DFT results

With r2SCAN+rVV10, we obtain for TlInAl2As4 [I-4] a magnetic moment of 0.00 Bohr magnetons per atom. Calculations on orthorhombic scandium tungstate [No. 60] with DFT-r2SCAN yield a calculated minimum vertical gap between the valence and conduction bands of 4.70 eV. Calculations on a (110) slab of tetragonal La4ThPo5 [No. 87] with DFT-r2SCAN yield a vacuum work function of 2.72 eV. With DFT-r2SCAN, we obtain for rhombohedral Na5Sr2N [No. 166] a bulk modulus B of 13 GPa. Calculations on cubic Au4Be3 [No. 229] with DFT-PBEsol yield a G of 41 GPa and a Young's modulus of 113 GPa. With DFT-r2SCAN, we obtain for a (001) slab of orthorhombic BaPbS3 [No. 62] (remark: perhaps lowered by a distortion) an E_surf of 0.20 J m⁻². With DFT-r2SCAN, we obtain for hexagonal ZrBeSi [No. 194] a bulk modulus B of 145 GPa. Calculations on 2H-GeSi with DD-RSH-CAM with spin-orbit coupling yield a calculated Eg^dir − Eg (DD-RSH-CAM) of 0.18 eV.